First-principles data

4H-SiC [P63mc, hexagonal], arsenic-chlorine pair (AsSi–ClC), 4H polytype, charge +1, spin 1/2, on the hexagonal site of C and the hexagonal site of Si, about Cs symmetry, nucleus: C with 4 Si at 1.88 to 1.89 Å, 4.4 Å from the atom with the most spin
functional: HSE06 hybrid DFT
principal ¹³C hyperfine coupling constant of smallest magnitude: 21.8 MHz
intermediate-magnitude principal value of the ¹³C hyperfine tensor: 21.8 MHz
principal ¹³C hyperfine coupling constant of largest magnitude: 26.0 MHz
core spin-polarisation contribution to the ¹³C Fermi contact term: -0.92 MHz